Calculated properties

rev-vdW-DF2 predicts that the dissociation of adsorbed NH3 into adsorbed NH2 and H on the Al/Ru-terminated RuAl(110) surface has a N–H distance in the transition state, breaking bond of 1.41 Å, a ν_imag of the transition state (magnitude, slab frozen) of 1116 cm⁻¹, a transition-state net Bader charge of the adsorbate of -0.35 e and a ΔZPE‡ (forward) of -0.18 eV.
rev-vdW-DF2 predicts that the reaction Mo(NH3)Cp2* → Mo(NH2)Cp2* + H* on Mo/N-terminated β-Mo2N(001) has a N–H distance in the transition state, breaking bond of 1.34 Å, a ν_imag of the transition state (magnitude, slab frozen) of 1174 cm⁻¹, a transition-state net Bader charge of the adsorbate of -1.54 e and a ΔZPE‡ (forward) of -0.15 eV.
rev-vdW-DF2 gives the reaction HiPr-amd* → iPr-amd* + H* on Al-terminated Ni2Al3(10-11) (HiPr-amd: N,N'-diisopropylacetamidine, iPr-amd: N,N'-diisopropylacetamidinate) a N–H distance in the transition state, breaking bond of 1.56 Å, a ν_imag of the transition state (magnitude, slab frozen) of 1272 cm⁻¹, a transition-state net Bader charge of the adsorbate of -2.48 e and a ΔZPE‡ (forward) of -0.27 eV.
rev-vdW-DF2 gives NH3(ads) → NH2(ads) + H(ads) on MeCp-covered Ir(211) (1.6 MeCp/nm²) (1.82 nm² surface supercell) a N–H distance in the transition state, breaking bond of 1.58 Å, a ν_imag of the transition state (magnitude, slab frozen) of 964 cm⁻¹, a transition-state net Bader charge of the adsorbate of -0.12 e and a ΔZPE‡ (forward) of -0.23 eV.